Simulation summary

crystal, case, theory, remark, coating-induced spin moment change of the ferromagnetic slab [μB per molecule]
clean Ni(111), "ordered monolayer of the thiol C6HF5S (R-SH → RS* + ½ H2, R = pentafluorophenyl), 3.85 molecules per nm², 2 per cell", optB88-vdW on rev-vdW-DF2 geometries, not checked against measurements; uncertain by about 0.2 μB, -0.4
clean Co(0001), "ordered monolayer of the sulfonic acid C10H5F17O3S (R-SO3H → RSO3* + ½ H2, R = 1H,1H,2H,2H-perfluorodecyl), 3.81 molecules per nm², 2 per cell", BEEF-vdW on rev-vdW-DF2 geometries, not checked against measurements; uncertain by about 0.2 μB, -0.1